## Hf2Lu2O5Se2 (space group I4/mmm)
PBEsol results
bulk modulus: 132 GPa

## BiAg3S4 (space group I-42m)
PBEsol results
bulk modulus: 63 GPa

## TiHf2Ba3O9 (space group P-3m1)
PBEsol results
bulk modulus: 172 GPa

## Hf4AsC2S (space group P-6m2)
PBEsol results
bulk modulus: 185 GPa

## Sn2Lu2O7 (space group C2/m)
PBEsol results
bulk modulus: 117 GPa

## AlRhRuNb (space group I-4m2)
HSE06 results
bulk modulus: 244 GPa

## YRhAuAg (space group Pmmm)
MACE-MPA-0 (machine-learned potential) results
bulk modulus: 115 GPa

## AuNb2C (space group R-3m)
PBEsol results
bulk modulus: 211 GPa